Crystal, Case, Method, Remark, Result
"hydroxylated α-cristobalite SiO2(101) (single silanols, 4.9 OH/nm²)", "O atom (in CHNiO2; bonded to C and Ni; one of 2 alike) of the adsorbed product of the step O-Ni(C5H5)* + HCOOH → O-Ni(O2CH)* + CpH (earlier: NiCp2 binds at O-H and loses Cp as CpH), coverage 0.61 per nm²", r2SCAN ΔSCF on r2SCAN+rVV10 geometries, not checked against measurements; the product may have lower forms, "O 1s binding energy shift relative to O bonded to C in gas-phase HCOOH -0.81 eV; O 1s BE shift, initial-state part (reference: O bonded to C in gas-phase HCOOH) 0.71 eV; final-state contribution to the O 1s core-level shift relative to O bonded to C in gas-phase HCOOH -1.52 eV"
clean AlN(10-10), "O atom (bonded to H and C; donating an H bond to N) of intact adsorbed hexafluoroacetylacetone (enol), coverage 1.08 per nm²", PBEsol ΔSCF on r2SCAN+rVV10 geometries, "not checked against measurements; at best metastable, as a reacted form is lower", O 1s core-level shift (CLS) vs. O bonded to H and C in gas-phase Hhfac -3.20 eV
pristine am-Al2O3 surface, "O atom (in C5H7O2; bonded to C, and to Al of the surface; one of 2 alike) of reacted acetylacetone (enol) (split into C5H7O2 (on Al) and H (on O)), coverage 0.90 per nm²", r2SCAN ΔSCF on r2SCAN+rVV10 geometries, "not checked against measurements; one small patch, and a learned potential made the glass; other products may be lower", "O 1s core-electron binding energy (CEBE) shift referenced to O attached to C in an isolated Hacac molecule 1.06 eV; initial-state part of the O 1s shift (relative to O bonded to C in gaseous Hacac) 1.74 eV; core-hole screening contribution to the O 1s shift relative to O bonded to C in gaseous pentane-2,4-dione -0.68 eV"
amorphous HfO2 on amorphous Al2O3, O atom (bonded to 3 Al at 1.72 to 1.83 Å; 2.3 Å from the defect's centre; 2.6 Å into the amorphous Al2O3 from the interface) at an O vacancy (charge 0; 4.2 Å into the amorphous Al2O3 from the interface) in a stack, r2SCAN ΔSCF on HSE06 geometries, atoms' shifts narrowly missed their lab check; one small model of the interface, defect-induced shift in the O 1s binding energy of the same atom 0.01 eV